Simulation summary

[r2SCAN+rVV10] polar orthorhombic (Pca21) Hf0.25Zr0.75O2 with Ca on 3.12% of the cation sites and compensating vacancies on 1.56% of the O sites, stress-free, one quasi-random Zr24Hf7CaO63 cell, uniform polarization reversal with oxygen crossing the cation planes, through Pbcm (remark: this method missed its lab check; real films switch at far lower fields): intrinsic coercive field for forward switching, from the steepest slope of the energy path = 15.3 MV/cm, theoretical intrinsic coercivity from the steepest slope of the polarization-reversal path, backward = 15.4 MV/cm